First-principles data

Cd2Hg2Se2STe (Pm) | DFT (PBEsol) | enthalpy of formation -0.35 eV per atom